Calculated properties

Within DFT-r2SCAN, In2Al4P3As3 (#156) is found to have a heat of formation of -0.56 eV/atom.
Within MACE-MPA-0 (machine-learned potential), ordered Ag2CdSi0.5Ge0.5Se2Te2 (#5) is found to have a heat of formation of -0.27 eV/atom.
Within MS2, Cu2CdSiS3Te (Cm) (remark: doubtful: it includes the strain energy of another functional's geometry) is found to have a heat of formation of -0.36 eV/atom.
Within r²SCAN+rVV10, FePTe4 (C2/m) is found to have a heat of formation of 0.09 eV/atom.
Within DFT-HSE06, TaFe4Hg (#216) is found to have a heat of formation of 0.10 eV/atom.
Within N12, Ti4C2TeSe (P-6m2) is found to have a heat of formation of -0.94 eV/atom.
Within DFT-HSE06, NbIrAgAl (#131) (remark: doubtful: it includes the strain energy of another functional's geometry) is found to have a heat of formation of -0.25 eV/atom.
Within DFT-r2SCAN, IrCoNi2Al4 (#38) (remark: doubtful: it includes the strain energy of another functional's geometry) is found to have a heat of formation of -0.75 eV/atom.
TiSHCl (#160) was studied in RPA@r²SCAN, where its heat of formation equals -1.19 eV/atom.
Cu2GeS3 (Cm) was studied in DFT-HSE06, where its heat of formation equals -0.32 eV/atom. Experiment gives Cu2GeS3 (Cc) a formation enthalpy of -213.7 kJ/mol (298 K, EMF).
Au4CuGa (#65) was studied in optB86b-vdW (remark: doubtful: it includes the strain energy of another functional's geometry), where its heat of formation equals -0.09 eV/atom.
Within SevenNet-l3i5 (machine-learned potential), SrSiF (#166) is found to have a heat of formation of -2.11 eV/atom.
Within vdW-DF-cx, Ni4Mo3WO16 (C2) (remark: doubtful: it includes the strain energy of another functional's geometry) is found to have a heat of formation of -1.75 eV/atom.
PdPbCl6 (#166) was studied in rev-vdW-DF2, where its heat of formation equals -0.79 eV/atom.
Within DFT-HSE06, La6InSn2 (#189) is found to have a heat of formation of -0.63 eV/atom.
RbSc2TlSe4 (#187) was studied in DFT-HSE06, where its heat of formation equals -1.62 eV/atom.
BaRhPO6 (P-31c) was studied in DFT-PBEsol, where its heat of formation equals -1.87 eV/atom.
Within optB88-vdW, InSb4Te7 (#164) (remark: doubtful: it includes the strain energy of another functional's geometry) is found to have a heat of formation of -0.14 eV/atom.
ordered Cs0.5Rb0.5CdSb0.5As0.5 (#38) was studied in PET-OMAD-S (machine-learned potential), where its heat of formation equals -0.40 eV/atom.
CaAuZn2Ge (#107) was studied in DFT-PBEsol, where its heat of formation equals -0.47 eV/atom.
Rb3CoH6 (#225) was studied in DFT-PBEsol, where its heat of formation equals -0.25 eV/atom.
Within rVV10, LuRuZn4 (#216) is found to have a heat of formation of -0.29 eV/atom.
ScPt5As (P4/mmm) was studied in DFT-r2SCAN, where its heat of formation equals -0.82 eV/atom.
Si5Ge3Sn2 (Cm) was studied in SevenNet-0 (machine-learned potential), where its heat of formation equals 0.05 eV/atom.
Within DFT-PBEsol, Sr4Au2O (#11) is found to have a heat of formation of -1.16 eV/atom.
Within DFT-r2SCAN, CaLa2SiO6 (R-3) is found to have a heat of formation of -3.46 eV/atom.
Within RPA@r²SCAN, IrAg7 (Fm-3m) (remark: doubtful: it includes the strain energy of another functional's geometry) is found to have a heat of formation of 0.16 eV/atom.
MgTe2O5 (#15) was studied in WC (remark: doubtful: it includes the strain energy of another functional's geometry), where its heat of formation equals -1.55 eV/atom.
Within DFT-HSE06, TiSi (#65) is found to have a heat of formation of -0.57 eV/atom. Experiment gives TiSi (Pnma) a formation enthalpy of -159 kJ/mol.
Within rev-vdW-DF2, C22H12Te4 (#2) (remark: doubtful: it includes the strain energy of another functional's geometry) is found to have a heat of formation of 0.18 eV/atom.
ordered Zr3Ge0.5Si0.5 (#187) was studied in vdW-DF3-opt2 (remark: doubtful: it includes the strain energy of another functional's geometry), where its heat of formation equals -0.39 eV/atom.
CrPt6Sn (P4/mmm) was studied in MS1, where its heat of formation equals -0.36 eV/atom.